At the SevenNet-0 (machine-learned potential) level, V2Ba2Se2OF2 (space group I4/mmm) (remark: not the ground state) shows a lowest zone-center optical phonon frequency (negative if imaginary) of -190.4 cm⁻¹. According to r²SCAN, Al2Ti5 (space group C2/m) (under 12 GPa pressure) has a lowest zone-center optical phonon frequency (negative if imaginary) of 173.3 cm⁻¹. At the HSE12s level, Cu2In (space group C2/c) shows a lowest zone-center optical phonon frequency (negative if imaginary) of 48.55 cm⁻¹. At the vdW-DF-cx level, Al2CuAgSe4 (space group I-42m) shows a lowest zone-center optical phonon frequency (negative if imaginary) of 37.05 cm⁻¹. At the rVV10 level, GaAlMg3Se6 (space group R3m) (uniaxially strained by -1.5% along [1-100]) shows a lowest zone-center optical phonon frequency (negative if imaginary) of 20.27 cm⁻¹. At the PBEsol level, CoIrMnGe (space group F-43m) shows a lowest zone-center optical phonon frequency (negative if imaginary) of 180.4 cm⁻¹. At the MACE-MPA-0 (machine-learned potential) level, Ni3Ir3CrV (space group P-6m2) shows a lowest zone-center optical phonon frequency (negative if imaginary) of 85.86 cm⁻¹. According to PBEsol, In2Au2Lu (space group I4/mmm) has a lowest zone-center optical phonon frequency (negative if imaginary) of 33.81 cm⁻¹.